Simulation summary

one H$_2$S molecule on a freestanding single h-BN layer with a 10-atom fused double-ring pore whose 8 rim atoms are each mono-H-terminated, the relaxed defect's two sides differ, and one is called the upper by RPBE-D3(0) on r2SCAN+rVV10 geometries (remark: r2SCAN+rVV10 missed its lab check on the few such cases measured; partly strain, at r2SCAN+rVV10's lattice constant) → barrier to pass through the sheet from its physisorption well on the upper side 0.29 eV